With HSE06, we obtain for the V_Cu^0 defect in Sc8PdCu2 (C2/m, monoclinic) (33 atoms per supercell) an electronic DOS in a window of about ±0.4 eV centered on the Fermi energy of 0.661 states/eV per atom.

Calculations on the (010) Hf2NbVN4 surface (Cm, monoclinic) (7.8 Å thin film) with r2SCAN+rVV10 yield an electronic DOS in a window of about ±0.2 eV centered on the Fermi energy of 0.404 states/eV per atom.

With WC, we obtain for Ba2Sr4Bi3O2 (I4/mmm, tetragonal) an electronic DOS in a window of about ±0.4 eV centered on the Fermi energy of 0.573 states/eV per atom.

Calculations on the (001) AuHf surface (P4/nmm, tetragonal) (18.8 Å thin film) with PBEsol yield an electron work function of 4.13 eV.

Calculations on MgPd5Ga2 (I4/mmm, tetragonal) with optB88-vdW yield an electronic DOS in a window of about ±0.4 eV centered on the Fermi energy of 0.265 states/eV per atom.

With PBEsol, we obtain for a (10-10) slab of ScZr2Zn6 (~13 Å slab cut parallel to {11-20} of the hexagonal parent structure, with Li occupying the outermost Zn sites) an electron work function of 4.01 eV.

With PBEsol, we obtain for the (100) Cs2IrCl4Br2 surface (I4/mmm, tetragonal) (3.7 Å thin film) a net magnetic moment μ of 0.11 μB per atom.

Calculations on the (010) Y3Ni2Si2 surface (Immm, orthorhombic) (10.1 Å thin film) with optPBE-vdW (remark: doubtful: it includes the strain energy of another functional's geometry) yield an E_surf of 1.61 J/m².

With optPBE-vdW, we obtain for the Pd_Pt defect in PtTe5 (Cmmm, orthorhombic) (1 of 6 replaced) (remark: doubtful: it includes the strain energy of another functional's geometry) a substitutional energy of -0.08 eV.

Calculations on HgTl2SnI4 (C2/m, monoclinic) with HSE06 yield a calculated band gap of 2.33 eV.

Calculations on Te substituting for S (4-fold site) in MgV4S8 (F-43m) (1 in 32) with HSE06 yield a substitutional energy of 0.78 eV.

With r2SCAN, we obtain for Mn8Al7As (I4/mmm, tetragonal) (dopants close together) (remark: doubtful) a pairwise interaction energy ΔE_int (positive = repulsive) of -0.293 eV.

Calculations on the (010) SrAu2AgGe surface (Imm2, orthorhombic) (9.0 Å thin film) with r2SCAN yield an electronic DOS in a window of about ±0.2 eV centered on the Fermi energy of 0.390 states/eV per atom.

Calculations on the (11-20) surface of Ni3Cu (R-3m) (7.4 Å film) with PET-OMat-S (machine-learned potential) yield an E_surf of 2.28 J/m².

With r2SCAN, we obtain for the N_C defect (next to 1 Al and 3 W) in WAlC2 (P3m1, trigonal) (1 of 18 replaced) an electronic DOS in a window of about ±0.4 eV centered on the Fermi energy of 0.345 states/eV per atom.

Calculations on the (100) NbRu5 surface (Cmmm, orthorhombic) (3.8 Å thin film) with vdW-DF3-opt1 yield an electron work function of 4.63 eV.